Simulation summary

[PBEsol on HSE06 geometries] HfO4Si (No. 141), substitutional cobalt on the hafnium site (Co_Hf), charge -3, spin 1, about C2v symmetry, nucleus: Co with 6 O at 2.15 to 2.28 Å, part of the defect and with the most spin (remark: transition-metal guests' couplings missed their lab check; the orbital term is left out, and may be large): ⁵⁹Co isotropic hyperfine parameter a = -183 MHz, axial part (A∥ − A_iso)/2 of the ⁵⁹Co hyperfine coupling = 18.8 MHz
[PBEsol on HSE06 geometries] zincblende Si0.5Ge0.5, interstitial cobalt atom (Co_i), an ordered alloy, charge 0, spin 3/2, about Td symmetry, nucleus: Co with 4 Si at 2.44 to 2.45 Å and 6 Ge at 2.80 to 2.81 Å, part of the defect and with the most spin (remark: transition-metal guests' couplings missed their lab check; not a gapped ground state in this method; the orbital term is left out, and may be large): ⁵⁹Co isotropic hyperfine parameter a = 215 MHz, axial part (A∥ − A_iso)/2 of the ⁵⁹Co hyperfine coupling = 0.00 MHz
[DD-PBE0 on HSE06 geometries] tetragonal GeO2, substitutional cobalt on the germanium site (Co_Ge), charge 0, spin 1/2, about D2h symmetry, nucleus: Co with 6 O at 1.87 Å, part of the defect and with the most spin (remark: transition-metal guests' couplings missed their lab check; the orbital term is left out, and may be large): ⁵⁹Co isotropic hyperfine parameter a = -117 MHz, axial part (A∥ − A_iso)/2 of the ⁵⁹Co hyperfine coupling = -149 MHz